Simulation summary

EtOH adsorbed on amorphous SiO2 with 4.1 F per nm², associative (non-dissociative) adsorption at 0.69 nm⁻² by r2SCAN+rVV10 (remark: one small patch, and a learned potential made the glass; the surface is metastable, as it has a lower form) -> nearest nonbonded approach of adsorbate H to surface O 2.32 Å